{"formula": "fluorinated wurtzite ZnO(10-10) with 11.9 F per nm²", "case": "Ti atom (in Cl3Ti; bonded to 3 Cl, and to O and F of the surface) of reacted TiCl4 (split into Cl3Ti (on F, O and Zn) and Cl (on Zn)), adsorbed at a surface density of 0.75 × 10¹⁴ per cm²", "xc": "r²SCAN ΔSCF on r²SCAN+rVV10 geometries", "remark": "not checked against measurements; the surface is metastable, as it has a lower form; other products may be lower; less sure for a transition metal in a compound", "initial-state contribution to the Ti 2p3/2 core-level shift relative to Ti bonded to 4 Cl in gas-phase TiCl4 [eV]": 1.26}
{"formula": "hydroxylated m-HfO2(-111) with terminal and bridging OH coverages of 2.3 and 2.3 nm⁻²", "case": "Ti atom (bonded to 4 I, and to O of the surface) of intact adsorbed TiI4, adsorbed at a surface density of 0.76 × 10¹⁴ per cm²", "xc": "r²SCAN ΔSCF on r²SCAN+rVV10 geometries", "remark": "not checked against measurements; a bond of the surface opens; less sure for a transition metal in a compound", "initial-state part of the Ti 2p3/2 shift (relative to Ti bonded to 4 I in gaseous titanium tetraiodide) [eV]": 0.07}